We ran DFT-HSE06 on F_O in a stack of (010)-oriented m-HfO2 between (001)-oriented TiN electrodes with an O excess of 3.7 nm⁻² (in monoclinic HfO2, 4.7 Å from the outermost electrode layer at interface 1, site with 3 Hf nearest neighbours, areal density 9.4×10¹³ cm⁻²) (remark: one site in one model; includes a wider rearrangement of the stack; not checked against measurements) and found that its defect formation energy for electrons exchanged with the electrode Fermi level, with respect to F2 and O2 molecules is -0.26 eV.